[OFR2] trigonal Sc3Pd2Al3Si in P31m, Au_Pd, 1 out of 12 (remark: doubtful: it includes the strain energy of another functional's geometry): energy of substitution = 0.31 eV